First-principles data

* TaWGe (P3m1): LAK N(E) within ~0.2 eV of EF 0.431 states/eV per atom, ⟨vF⟩ 5.465 10⁵ m/s
* Y2Sc3N5 (C2/m), +3.6% shear strain between [001] and [010]: PBE mean nearest-neighbour distance 2.253 Å, shortest Y nearest-neighbour distance 2.314 Å, longest center-to-vertex distance in the Y coordination polyhedron 2.450 Å
* hcp Sc (P63/mmc), at 6 GPa: PBEsol N(E) within ~0.2 eV of EF 1.739 states/eV per atom, ⟨vF⟩ 2.742 10⁵ m/s
* BiScO3 (R3m): PBEsol computed min. direct gap 3.364 eV